At the r2SCAN+rVV10 level, a two-dimensional structure of TiSn4Se10 shows a calculated widest gap near the Fermi level of 0.342 eV and a calculated gap between filled and empty levels of 0.342 eV.
At the r2SCAN+SOC level, a neutral Se vacancy (site 2 of 4) in MgZn2Se2Te (P3m1) (48-atom cell, from the pure elements) (remark: doubtful: it includes the strain energy of another functional's geometry) shows a formation energy of 4.05 eV.
At the HSE06 level, a sheet of TiSnPt2Se8 shows a calculated widest gap near the Fermi level of 1.252 eV and a calculated gap between filled and empty levels of 1.252 eV.
According to HSE12, the (100) surface of Sc4IrBi2 (I4/mcm) (11.0 Å thick film) has a work function of 4.00 eV.
At the HSE06 level, breyite (CaSiO3) shows a lattice constant a of 6.683 Å, a lattice constant b of 6.730 Å and a lattice constant c of 9.342 Å.
At the r2SCAN level, a neutral H interstitial (H_i) in Sc2IrCo (P4/mmm) (32-atom supercell, elemental reference states) shows a formation energy of -0.82 eV.
According to HSE06, the (10-11) surface of BaZn2Bi2 (P-3m1) (10.8 Å thick film) has a calculated band gap of 0.48 eV.
At the PBEsol level, Pt4GaSn (P4/mmm) shows a formation energy of -0.39 eV/atom.
At the PBEsol level, the (110) surface of LaPtAuGa2 (P4/nmm) (4.4 Å film) shows a work function of 3.44 eV.
According to HSE06, a neutral As vacancy (site 3 of 4) in Ga6AlAs4Sb3 (Cm) (42-atom cell) has a calculated gap between filled and empty levels of 0.000 eV.
At the HSE06 level, KSnBr3 (Cmcm) shows a mean electron effective mass of 0.48 m_e.
According to PBEsol+DMFT, Cr2AlC (R-3m) has a largest lasting moment of a d shell in the paramagnet of 0.556 μB, a largest instantaneous moment of a d shell of 1.983 μB and a mass enhancement of the quasiparticles of 1.482.
According to PET-MAD-S 1.6 (machine-learned potential), a neutral Ge vacancy defect (Vac_Ge) (site 11 of 14) in SnGe7 (Pm) (32-atom cell, Ge-rich growth conditions) has a formation energy of 1.89 eV.
According to r2SCAN+D3(BJ)+SOC, a two-dimensional structure of InBiS (C2/m) (5-layer slab) has an electron affinity of 4.03 eV.
According to r2SCAN+D3(BJ)-ATM, a C substitutional on Ga (C_Ga) (5-fold site) in Ga2GeO5 (Pnnm) (1 in every 8 substituted) has a substitution energy of 6.44 eV.
At the PBEsol+D3(BJ) level, SrCaAg (I4mm) shows a density of states within about 0.2 eV of the Fermi level of 0.886 states/eV per atom and a mean Fermi velocity of 4.121 10⁵ m/s.
At the r2SCAN level, a Hf substitutional on Sc (Hf_Sc) (site 1 of 3) in YSc3Cu4 (P4/mmm) (1 in every 12 substituted) shows a density of states within about 0.4 eV of the Fermi level of 0.701 states/eV per atom.
At the PET-MAD-S 1.6 (machine-learned potential) level, La substituting for Sr in SrCa2Zn2 (C2/m) (1 in 5) shows a substitution energy of 0.11 eV.
At the PBEsol level, Ba4Ir2O9 (P-3m1) shows a formation energy of -1.97 eV/atom.
According to rVV10, a two-dimensional structure of ZrS2Br2 (C2/m) (3-layer slab) has an ionization energy of 6.23 eV.
At the r2SCAN level, HfZr3Pd4Ge4 (Cm) shows a volume of 17.7 Å³/atom.
According to HSE06, a neutral O vacancy defect (Vac_O) (3-fold site) in LiAlSi2O6 (C222) (40-atom supercell, elemental reference states) has a formation energy of 6.11 eV.
According to HSE06, the (101) surface of TiZn (P4/mmm) (9.0 Å film) (remark: doubtful: it includes the strain energy of another functional's geometry) has a surface energy of 1.99 J/m2.
According to WC, MnRh2Ga (Fm-3m) has a density of states within about 0.2 eV of the Fermi level of 0.658 states/eV per atom, a mean Fermi velocity of 2.175 10⁵ m/s, a spin polarisation near the Fermi level of 85.10 % and a largest spin moment on one atom of 3.385 μB.